| crystal | space group | theory | result |
|---|---|---|---|
| MnGa2F8 | P-1 | r²SCAN+rVV10 | volume 12.4 Å³ per atom |
| rhombohedral Na3Fe4O8 | No. 166 | r²SCAN+U | ρ 4.15 g/cm^3; ΔE vs. competing phases 31 meV/atom; D(E_F) 0.12 per eV per atom |
| orthorhombic K2CdO2 | No. 72 | HSE06 | theoretical smallest direct band-gap energy E_g,dir 2.66 eV |
| orthorhombic La3V4O12 | No. 47 | PBE | shear modulus of elasticity 92 GPa; tensile modulus 237 GPa |